a free-standing (100) film of 6 cation layers cut from antipolar orthorhombic (Pbca) HfO2, indexed on a 10.0 × 5.2 × 5.0 Å cell, with 1 × (O replaced by 2 Cl) on each face per 26 Å² cell by r2SCAN+rVV10 (remark: not checked against measurements) => change from the bulk in the spacing between cation layers 1 and 2 (counted from the surface, mean of both faces) 0.6 %, change from the bulk in the spacing between cation layers 2 and 3 (counted from the surface, mean of both faces) 0.1 %, change from the bulk in the spacing between cation layers 3 and 4 (counted from the surface, mean of both faces) 0.1 %
gaseous Ge(O)Me2, name: dimethyloxogermanium by ωB97X-D3(BJ) => Ge-O distance 1.636 Å, Ge-C distance (center to ligand) 1.942 Å, C-Ge-C angle 113 degrees, C-Ge-O angle 123 degrees